compound	space group	method	formation enthalpy [eV/atom]
rhombohedral SrAg₂Au	R3m	HSE06	-0.32
trigonal Sn₄Ge₇Pb	P3m1	r2SCAN	0.13
monoclinic GaAl₃As₃Sb	Cm	HSE06	-0.49
Mg2Zn3S5	Imm2	r2SCAN	-1.25
ScCu2Sn3	P6/mmm	PET-OMat-S (machine-learned potential)	0.10
tetragonal SrMg₂As₂	I4/mmm	BEEF-vdW	-0.85
hexagonal HfTa₂Nb₃N₆	P-6m2	optB86b-vdW	-1.38
tetragonal IrNiSn₄	P4/mmm	PBEsol	-0.27